Relaxed structures from a DFT study of Mo on Si's site at the Si core of the Frank partial of vacancy type in SiC (P63mc)

They can include metastable forms and reference structures, such as a clean host or a free molecule. Learned potentials proposed many of the starting structures, and made any amorphous part.

The defect in the dipole's cell (C360MoSi359, charge -2, net moment 2 μB), relaxed in r2SCAN:
720
Lattice="15.9459 -19.0004 0.0069 16.0182 19.0004 0.1043 0 0 12.3107" pbc="T T T"
C 15.936 -9.073 0.032
Si 19.473 -8.432 0.046
C 14.196 -6.488 0.047
C 21.252 -8.997 0.051
Si 24.798 -8.035 0.068
C 19.48 -6.547 0.063
Si 15.982 -5.928 0.06
Si 21.236 -5.861 0.067
C 16.03 -4.059 0.088
C 21.25 -4.001 0.079
C 10.709 -3.709 0.062
Si 17.797 -3.433 0.089
Si 12.549 -3.337 0.092
C 17.87 -1.563 0.112
Si 16.132 -0.933 0.129
Si 21.346 -0.9 0.092
C 16.113 0.932 0.148
C 21.221 0.919 0.108
Si 19.515 1.551 0.118
C 8.985 2.864 0.116
C 14.287 3.411 0.143
C 19.478 3.425 0.109
Si 10.731 3.746 0.144
Si 21.244 3.985 0.095
Si 16.029 4.056 0.125
C 10.686 5.605 0.11
Si 7.117 5.747 0.066
C 16.007 5.931 0.107
Si 12.457 6.377 0.109
Si 17.771 6.569 0.098
C 7.127 7.654 0.065
C 12.467 8.255 0.093
C 17.767 8.464 0.085
Si 10.659 8.685 0.086
Si 15.992 9.078 0.087
C 10.663 10.565 0.071
C 12.688 -1.511 0.166
Si 10.979 -0.87 0.221
Si 14.383 1.551 0.179
C 11.038 0.918 0.278
Si 9.22 1.023 0.39
Si 6.353 0.229 1.226
C 7.999 -3.32 1.409
Si 4.457 -2.308 1.428
C 4.494 -0.358 1.356
C 25.349 0.373 1.399
C 16.786 -16.754 1.489
C 18.619 -14.2 1.527
C 13.235 -14.039 1.52
Si 15.028 -13.491 1.527
C 15.043 -11.57 1.549
C 9.729 -11.106 1.529
Si 13.283 -10.827 1.545
C 7.945 -8.391 1.509
Si 11.512 -8.151 1.544
C 6.165 -5.677 1.483
Si 7.97 -5.228 1.467
C 2.631 -2.903 1.46
Si 24.238 -1.092 1.538
Si 0.789 0.322 1.452
C 6.348 2.285 1.482
Si 2.662 2.877 1.481
Si 20.405 -13.518 1.551
C 20.402 -11.588 1.575
Si 18.607 -10.995 1.564
C 18.599 -9.095 1.58
C 13.266 -8.931 1.558
C 23.924 -8.747 1.605
Si 16.83 -8.455 1.576
Si 22.118 -8.302 1.595
C 16.845 -6.566 1.597
C 22.116 -6.437 1.605
C 11.519 -6.267 1.557
Si 18.612 -5.932 1.604
Si 13.339 -5.833 1.587
Si 23.864 -5.704 1.608
C 18.648 -4.061 1.624
C 13.397 -3.983 1.626
C 23.841 -3.89 1.609
Si 15.183 -3.416 1.632
Si 20.402 -3.395 1.622
Si 9.817 -3.013 1.604
Si 25.492 -2.972 1.603
C 29.114 -2.934 1.6
C 20.492 -1.539 1.639
C 30.904 -0.307 1.582
Si 27.195 0.52 1.568
Si 22.152 1.505 1.615
C 27.371 2.512 1.605
Si 29.181 3.02 1.608
Si 8.036 3.307 1.629
C 22.067 3.369 1.628
Si 23.869 3.76 1.62
C 8.028 5.218 1.616
C 23.927 5.634 1.615
C 18.637 5.933 1.638
Si 25.747 5.982 1.627
Si 9.776 6.099 1.641
Si 15.125 6.537 1.644
Si 20.418 6.5 1.63
C 9.797 7.982 1.627
Si 7.982 8.377 1.606
C 15.121 8.424 1.629
C 20.416 8.388 1.62
Si 23.993 8.712 1.621
Si 13.329 8.944 1.628
Si 18.657 9.073 1.621
C 13.318 10.843 1.614
C 18.642 10.975 1.609
Si 11.509 11.306 1.609
Si 22.203 11.409 1.607
Si 16.859 11.632 1.609
C 11.495 13.219 1.602
C 16.843 13.554 1.597
Si 13.217 14.095 1.6
Si 18.639 14.172 1.587
Si 14.973 16.756 1.584
C 15.274 -1.553 1.669
Si 13.549 -0.915 1.702
Si 18.734 -0.929 1.65
C 13.56 0.927 1.73
C 18.679 0.933 1.668
Si 16.951 1.563 1.682
C 11.675 3.322 1.694
C 16.887 3.441 1.665
Si 13.407 3.991 1.679
Si 18.64 4.054 1.65
C 13.369 5.842 1.651
C 9.948 -1.18 1.791
Si 11.824 1.507 1.791
C 8.762 -0.071 2.039
C 7.282 -0.563 2.609
Si 7.18 -2.514 2.903
Si 3.565 0.304 2.931
C 14.045 -16.694 3.037
Si 15.87 -16.101 3.035
Si 8.846 -7.856 3.047
C 8.833 -5.952 3.024
Si 5.313 -4.951 3.015
C 5.347 -3.005 2.976
C 1.724 -0.326 2.977
C 3.588 2.237 3.01
Si 5.403 2.907 3.031
C 15.915 -14.173 3.061
Si 17.711 -13.557 3.07
Si 12.371 -13.311 3.063
C 17.718 -11.637 3.097
C 12.383 -11.388 3.079
Si 15.941 -10.97 3.092
Si 21.264 -10.883 3.122
Si 10.633 -10.579 3.07
C 15.936 -9.073 3.109
C 21.252 -8.997 3.129
C 10.6 -8.681 3.077
Si 14.177 -8.367 3.102
Si 19.474 -8.43 3.124
Si 24.798 -8.035 3.146
C 14.196 -6.488 3.124
C 19.484 -6.542 3.141
C 24.799 -6.168 3.146
Si 15.983 -5.928 3.138
Si 21.241 -5.854 3.145
Si 10.661 -5.575 3.095
Si 26.519 -5.254 3.148
C 10.709 -3.709 3.139
C 26.491 -3.328 3.147
Si 28.16 -2.321 3.139
C 28.071 -0.274 3.131
Si 29.958 0.352 3.126
Mo 24.299 1.044 3.123
C 5.383 4.871 3.082
Si 7.117 5.747 3.143
C 7.127 7.654 3.143
C 10.662 10.565 3.149
C 21.304 10.843 3.147
Si 19.54 11.583 3.145
C 14.148 13.494 3.14
C 19.529 13.505 3.129
Si 15.929 14.188 3.134
C 15.908 16.115 3.121
Si 17.728 16.75 3.103
C 16.031 -4.058 3.165
C 21.262 -3.986 3.157
Si 17.798 -3.433 3.166
Si 12.549 -3.337 3.169
Si 23.008 -3.289 3.15
C 17.871 -1.562 3.188
C 12.688 -1.511 3.244
C 23.188 -1.381 3.152
Si 16.133 -0.933 3.206
Si 21.364 -0.893 3.176
C 16.114 0.931 3.225
C 21.266 0.931 3.204
Si 19.536 1.556 3.204
C 8.986 2.864 3.193
C 24.676 3.096 3.156
Si 26.51 3.27 3.153
C 14.288 3.411 3.221
C 19.481 3.426 3.191
Si 10.731 3.746 3.222
Si 21.249 3.976 3.181
Si 16.03 4.057 3.204
C 26.599 5.23 3.161
C 10.687 5.605 3.187
C 21.273 5.847 3.171
C 16.007 5.931 3.184
Si 23.078 6.311 3.16
Si 12.457 6.377 3.187
Si 17.772 6.569 3.176
C 23.076 8.197 3.159
C 12.467 8.255 3.171
C 17.767 8.463 3.163
Si 10.659 8.686 3.164
Si 21.323 8.947 3.158
Si 15.992 9.078 3.164
C 15.974 10.981 3.151
Si 14.174 11.556 3.15
Si 10.979 -0.87 3.299
Si 14.384 1.551 3.256
C 11.038 0.918 3.356
Si 9.22 1.023 3.468
Si 6.353 0.229 4.303
C 4.494 -0.358 4.434
Si 7.97 -5.228 4.544
C 7.998 -3.32 4.486
C 2.631 -2.903 4.537
Si 4.457 -2.308 4.505
Si 0.789 0.322 4.529
C 16.786 -16.754 4.566
C 18.619 -14.2 4.605
C 13.236 -14.039 4.598
Si 15.029 -13.491 4.603
Si 20.405 -13.518 4.628
C 15.043 -11.57 4.626
C 9.73 -11.105 4.607
Si 18.607 -10.995 4.641
Si 13.283 -10.827 4.62
C 13.266 -8.931 4.635
C 7.945 -8.391 4.586
Si 11.512 -8.151 4.62
C 11.519 -6.266 4.635
C 6.165 -5.677 4.56
C 6.348 2.285 4.559
Si 2.663 2.877 4.558
C 20.402 -11.588 4.653
C 18.599 -9.095 4.657
C 23.924 -8.747 4.682
Si 16.83 -8.455 4.653
Si 22.118 -8.302 4.673
C 16.845 -6.566 4.674
C 22.117 -6.437 4.683
Si 18.612 -5.932 4.681
Si 13.339 -5.833 4.664
Si 23.864 -5.703 4.684
C 18.649 -4.061 4.7
C 13.397 -3.983 4.703
C 23.842 -3.889 4.69
Si 15.183 -3.417 4.709
Si 20.403 -3.394 4.699
Si 9.817 -3.013 4.682
Si 25.494 -2.973 4.692
C 29.114 -2.934 4.677
C 15.274 -1.553 4.745
C 20.493 -1.538 4.714
Si 24.244 -1.09 4.75
Si 18.735 -0.929 4.726
C 30.905 -0.307 4.659
Si 27.209 0.517 4.698
C 18.683 0.933 4.743
C 27.375 2.512 4.691
Si 29.183 3.021 4.686
Si 8.036 3.307 4.707
C 16.888 3.441 4.743
C 22.076 3.364 4.732
Si 23.873 3.769 4.695
Si 18.641 4.053 4.732
C 8.028 5.218 4.694
C 23.929 5.638 4.702
C 13.369 5.842 4.729
C 18.638 5.932 4.717
Si 25.749 5.985 4.699
Si 9.776 6.099 4.719
Si 15.125 6.537 4.721
Si 20.419 6.5 4.709
C 9.797 7.982 4.704
Si 7.982 8.377 4.684
C 15.121 8.424 4.706
C 20.416 8.388 4.698
Si 23.993 8.712 4.698
Si 13.329 8.944 4.706
Si 18.657 9.073 4.699
C 13.318 10.843 4.691
C 18.642 10.975 4.687
Si 11.509 11.306 4.687
Si 22.203 11.41 4.684
Si 16.859 11.632 4.687
C 11.495 13.219 4.68
C 16.843 13.554 4.674
Si 13.217 14.094 4.678
Si 18.639 14.172 4.665
Si 14.973 16.756 4.661
Si 13.549 -0.915 4.779
C 25.371 0.369 4.838
C 13.56 0.927 4.807
Si 22.17 1.501 4.792
Si 16.954 1.563 4.757
C 11.675 3.322 4.771
Si 13.407 3.991 4.756
C 9.948 -1.18 4.868
Si 11.824 1.507 4.868
C 8.762 -0.071 5.117
C 7.282 -0.563 5.686
Si 7.181 -2.513 5.981
Si 3.566 0.304 6.008
C 14.05 -16.693 6.116
Si 15.872 -16.1 6.113
C 15.917 -14.172 6.138
Si 17.712 -13.556 6.148
Si 12.379 -13.302 6.14
Si 10.635 -10.577 6.147
Si 8.847 -7.855 6.124
C 8.833 -5.952 6.101
Si 5.313 -4.951 6.092
C 5.347 -3.005 6.053
C 1.725 -0.326 6.054
C 3.588 2.237 6.087
Si 5.403 2.908 6.108
C 17.719 -11.636 6.174
C 12.386 -11.384 6.157
Si 15.942 -10.97 6.169
Si 21.264 -10.883 6.2
C 15.936 -9.073 6.186
C 21.252 -8.997 6.207
C 10.6 -8.68 6.154
Si 14.177 -8.367 6.18
Si 19.473 -8.432 6.202
Si 24.798 -8.035 6.223
C 14.196 -6.488 6.201
C 19.48 -6.546 6.218
C 24.8 -6.167 6.223
Si 15.982 -5.928 6.215
Si 21.236 -5.861 6.223
Si 10.661 -5.574 6.173
Si 26.522 -5.253 6.227
C 16.03 -4.059 6.242
C 21.251 -4 6.236
C 10.709 -3.709 6.217
Si 17.797 -3.433 6.243
Si 12.549 -3.337 6.246
Si 22.99 -3.308 6.233
C 26.498 -3.33 6.229
Si 28.169 -2.321 6.22
C 23.142 -1.425 6.246
C 28.114 -0.276 6.223
Si 29.974 0.35 6.211
Si 24.492 1.251 6.225
C 24.706 3.095 6.238
Si 26.542 3.312 6.229
C 5.383 4.871 6.16
C 26.604 5.246 6.239
Si 7.117 5.747 6.221
Si 23.076 6.319 6.238
C 7.127 7.654 6.22
C 23.075 8.202 6.237
C 12.467 8.255 6.248
C 17.766 8.464 6.24
Si 10.659 8.686 6.241
Si 21.322 8.949 6.236
Si 15.992 9.078 6.242
C 10.663 10.565 6.226
C 21.304 10.845 6.225
C 15.974 10.981 6.229
Si 14.174 11.555 6.228
Si 19.539 11.583 6.223
C 14.148 13.494 6.218
C 19.529 13.505 6.206
Si 15.929 14.188 6.212
C 15.908 16.115 6.199
Si 17.729 16.75 6.18
C 17.87 -1.563 6.264
C 12.688 -1.511 6.321
Si 16.133 -0.933 6.282
Si 21.351 -0.9 6.262
C 16.114 0.931 6.301
C 21.241 0.919 6.304
Si 19.527 1.55 6.289
Si 14.384 1.55 6.332
C 8.985 2.864 6.271
C 14.287 3.411 6.298
C 19.482 3.424 6.273
Si 10.73 3.746 6.299
Si 21.248 3.98 6.267
Si 16.029 4.056 6.281
C 10.686 5.605 6.265
C 21.272 5.85 6.252
C 16.007 5.931 6.262
Si 12.457 6.377 6.264
Si 17.771 6.569 6.254
Si 10.979 -0.87 6.376
C 11.038 0.918 6.433
Si 9.22 1.023 6.545
Si 6.353 0.229 7.381
C 4.495 -0.358 7.511
C 16.789 -16.753 7.645
C 6.165 -5.676 7.638
Si 7.971 -5.228 7.622
C 7.999 -3.32 7.564
C 2.631 -2.903 7.615
Si 4.458 -2.307 7.583
Si 0.795 0.322 7.609
C 6.349 2.285 7.637
Si 2.664 2.877 7.636
C 18.62 -14.2 7.683
C 13.238 -14.036 7.676
Si 15.031 -13.489 7.681
Si 20.406 -13.518 7.706
C 15.044 -11.569 7.704
C 20.402 -11.588 7.731
C 9.731 -11.1 7.685
Si 18.607 -10.995 7.719
Si 13.285 -10.824 7.699
C 18.598 -9.096 7.735
C 13.266 -8.93 7.713
Si 16.829 -8.456 7.731
C 7.945 -8.389 7.664
Si 11.513 -8.15 7.698
C 11.519 -6.266 7.712
Si 13.339 -5.833 7.742
C 30.916 -0.307 7.741
Si 18.639 14.172 7.742
Si 14.977 16.756 7.74
C 23.924 -8.747 7.76
Si 22.118 -8.303 7.751
C 16.843 -6.567 7.752
C 22.117 -6.438 7.76
Si 18.61 -5.934 7.759
Si 23.867 -5.704 7.763
C 18.644 -4.064 7.778
C 13.397 -3.983 7.781
C 23.845 -3.89 7.767
Si 15.183 -3.417 7.786
Si 20.397 -3.399 7.778
Si 9.817 -3.013 7.759
Si 25.489 -2.953 7.765
C 29.118 -2.936 7.757
C 15.273 -1.553 7.822
C 20.481 -1.545 7.795
Si 24.221 -1.064 7.773
Si 18.729 -0.932 7.805
C 25.303 0.462 7.768
Si 27.201 0.523 7.754
C 18.673 0.929 7.823
Si 22.202 1.485 7.843
Si 16.949 1.562 7.836
C 27.377 2.521 7.765
Si 29.188 3.023 7.763
Si 8.036 3.307 7.785
C 11.674 3.322 7.849
C 16.886 3.44 7.821
C 22.093 3.354 7.801
Si 23.881 3.788 7.774
Si 13.406 3.99 7.834
Si 18.639 4.053 7.81
C 8.028 5.218 7.772
C 23.932 5.646 7.776
C 13.368 5.842 7.806
C 18.636 5.933 7.794
Si 25.753 5.995 7.779
Si 9.776 6.099 7.797
Si 15.124 6.537 7.799
Si 20.417 6.502 7.788
C 9.797 7.982 7.782
Si 7.982 8.377 7.762
C 15.121 8.424 7.784
C 20.415 8.39 7.776
Si 23.993 8.716 7.776
Si 13.329 8.944 7.784
Si 18.656 9.074 7.777
C 13.318 10.843 7.769
C 18.641 10.975 7.764
Si 11.509 11.306 7.765
Si 22.203 11.411 7.762
Si 16.858 11.633 7.765
C 11.496 13.218 7.759
C 16.843 13.554 7.752
Si 13.218 14.093 7.756
C 9.949 -1.18 7.946
Si 13.548 -0.915 7.856
C 13.559 0.927 7.883
Si 11.823 1.507 7.945
C 8.762 -0.071 8.194
C 7.282 -0.563 8.764
C 5.347 -3.005 9.131
Si 7.181 -2.513 9.058
C 1.729 -0.326 9.133
Si 3.567 0.304 9.086
C 14.05 -16.693 9.193
Si 15.873 -16.1 9.19
C 15.917 -14.172 9.216
Si 17.712 -13.556 9.226
Si 12.381 -13.3 9.218
C 12.386 -11.382 9.235
Si 15.942 -10.97 9.247
Si 10.636 -10.575 9.226
C 10.601 -8.678 9.232
Si 8.847 -7.854 9.203
C 8.833 -5.951 9.179
Si 5.313 -4.95 9.17
C 3.589 2.237 9.165
Si 5.403 2.908 9.186
C 5.384 4.871 9.238
C 17.719 -11.636 9.252
Si 21.264 -10.883 9.278
C 15.936 -9.073 9.264
C 21.252 -8.997 9.284
Si 14.177 -8.367 9.258
Si 19.473 -8.433 9.279
Si 24.799 -8.036 9.301
C 14.195 -6.488 9.279
C 19.48 -6.547 9.296
C 24.801 -6.169 9.302
Si 15.981 -5.929 9.293
Si 21.236 -5.861 9.3
Si 10.661 -5.574 9.251
Si 26.52 -5.252 9.303
C 16.028 -4.059 9.321
C 21.252 -4.001 9.313
C 10.709 -3.709 9.295
Si 17.794 -3.435 9.321
Si 12.549 -3.337 9.324
Si 22.992 -3.306 9.306
C 26.493 -3.327 9.303
Si 28.165 -2.323 9.295
C 17.864 -1.565 9.342
C 23.148 -1.422 9.306
Si 21.351 -0.899 9.333
C 28.094 -0.274 9.287
Si 29.97 0.351 9.282
Si 24.468 1.268 9.254
C 8.985 2.864 9.348
C 24.706 3.107 9.306
Si 26.542 3.316 9.307
C 19.484 3.422 9.346
Si 21.253 3.973 9.337
C 26.606 5.25 9.317
C 10.686 5.605 9.343
Si 7.117 5.747 9.298
C 21.273 5.846 9.325
C 16.005 5.932 9.339
Si 23.075 6.32 9.315
Si 12.457 6.376 9.342
Si 17.77 6.57 9.331
C 7.127 7.654 9.298
C 23.075 8.202 9.314
C 12.467 8.254 9.326
C 17.766 8.464 9.318
Si 10.66 8.685 9.319
Si 21.322 8.951 9.313
Si 15.991 9.078 9.32
C 10.663 10.564 9.304
C 21.304 10.846 9.303
C 15.974 10.981 9.306
Si 14.174 11.555 9.306
Si 19.539 11.584 9.301
C 14.15 13.493 9.296
C 19.529 13.506 9.284
Si 15.93 14.188 9.29
C 15.91 16.115 9.277
Si 17.731 16.75 9.258
C 12.689 -1.511 9.399
Si 16.129 -0.933 9.361
C 16.108 0.931 9.378
C 21.243 0.92 9.366
Si 19.528 1.547 9.36
Si 14.381 1.551 9.41
C 14.285 3.411 9.375
Si 10.73 3.746 9.377
Si 16.027 4.057 9.358
Si 10.979 -0.87 9.454
C 11.039 0.918 9.511
Si 9.22 1.023 9.623
Si 6.354 0.229 10.459
C 7.999 -3.32 10.642
C 4.495 -0.358 10.59
C 16.788 -16.753 10.722
C 7.945 -8.389 10.742
C 6.165 -5.676 10.716
Si 7.971 -5.228 10.7
C 2.631 -2.903 10.693
Si 4.458 -2.307 10.661
Si 0.794 0.322 10.684
C 6.349 2.285 10.715
Si 2.663 2.877 10.714
C 18.62 -14.2 10.76
C 13.237 -14.037 10.753
Si 15.03 -13.49 10.759
Si 20.406 -13.518 10.784
C 15.044 -11.569 10.782
C 20.402 -11.588 10.808
C 9.731 -11.1 10.762
Si 18.607 -10.996 10.797
Si 13.285 -10.825 10.778
C 18.598 -9.096 10.813
C 13.266 -8.93 10.791
C 23.924 -8.747 10.838
Si 16.829 -8.456 10.809
Si 22.118 -8.303 10.828
Si 11.513 -8.151 10.777
C 16.843 -6.567 10.829
C 22.117 -6.438 10.838
C 11.519 -6.266 10.791
Si 18.61 -5.934 10.836
Si 13.339 -5.833 10.82
Si 23.866 -5.704 10.84
C 23.844 -3.891 10.843
Si 9.817 -3.013 10.837
Si 25.489 -2.953 10.843
C 29.118 -2.936 10.832
Si 24.219 -1.065 10.828
C 30.913 -0.307 10.813
C 25.292 0.465 10.772
Si 27.194 0.523 10.817
C 27.375 2.52 10.84
Si 29.186 3.022 10.841
Si 23.879 3.787 10.849
C 8.028 5.218 10.849
Si 7.982 8.377 10.839
C 13.318 10.843 10.847
C 18.641 10.975 10.842
Si 11.509 11.305 10.841
Si 22.203 11.411 10.84
Si 16.858 11.633 10.842
C 11.496 13.218 10.834
C 16.843 13.554 10.83
Si 13.218 14.093 10.833
Si 18.639 14.172 10.82
Si 14.976 16.756 10.816
C 18.643 -4.064 10.856
C 13.397 -3.983 10.859
Si 15.183 -3.417 10.865
Si 20.396 -3.4 10.853
C 15.273 -1.553 10.902
C 20.479 -1.546 10.868
Si 13.549 -0.915 10.935
Si 18.727 -0.932 10.88
C 18.666 0.929 10.895
Si 22.191 1.487 10.911
Si 16.945 1.562 10.911
Si 8.036 3.307 10.862
C 11.674 3.322 10.927
C 16.885 3.441 10.896
C 22.09 3.356 10.874
Si 13.406 3.99 10.912
Si 18.637 4.054 10.882
C 23.932 5.645 10.851
C 13.368 5.842 10.884
C 18.636 5.933 10.87
Si 25.752 5.994 10.858
Si 9.776 6.099 10.874
Si 15.124 6.537 10.877
Si 20.416 6.503 10.861
C 9.797 7.982 10.86
C 15.121 8.424 10.862
C 20.415 8.391 10.852
Si 23.993 8.715 10.854
Si 13.329 8.944 10.862
Si 18.656 9.074 10.854
C 9.949 -1.18 11.024
C 13.56 0.927 10.963
Si 11.824 1.507 11.024
C 8.762 -0.071 11.272
C 7.283 -0.563 11.842
Si 7.181 -2.513 12.136
Si 5.313 -4.951 12.248
C 5.347 -3.005 12.209
C 1.725 -0.326 12.211
Si 3.566 0.304 12.164
C 3.588 2.237 12.243
C 14.048 -16.693 12.27
Si 15.871 -16.1 12.268
C 15.916 -14.172 12.294
Si 17.711 -13.556 12.303
Si 12.378 -13.304 12.297
C 17.718 -11.636 12.33
C 12.385 -11.385 12.312
Si 15.941 -10.97 12.325
Si 10.634 -10.577 12.305
C 10.6 -8.68 12.31
Si 14.177 -8.367 12.336
Si 8.846 -7.855 12.281
C 8.833 -5.952 12.257
Si 10.661 -5.574 12.329
Si 24.471 1.252 12.299
Si 5.403 2.908 12.264
C 5.383 4.871 12.315
Si 17.729 16.75 12.336
Si 21.264 -10.883 12.355
C 24.8 -6.167 12.38
Si 26.521 -5.254 12.379
Si 22.988 -3.309 12.378
C 26.497 -3.331 12.376
Si 28.166 -2.321 12.369
C 23.136 -1.426 12.364
C 28.105 -0.275 12.351
Si 29.969 0.351 12.353
C 24.702 3.093 12.376
Si 26.537 3.31 12.385
C 26.603 5.244 12.394
C 21.271 5.853 12.398
Si 23.076 6.317 12.393
C 23.075 8.201 12.391
Si 21.322 8.949 12.39
C 21.304 10.844 12.38
C 15.974 10.981 12.384
Si 14.174 11.555 12.383
Si 19.539 11.583 12.378
C 14.148 13.494 12.373
C 19.53 13.505 12.362
Si 15.929 14.188 12.367
C 15.908 16.115 12.355
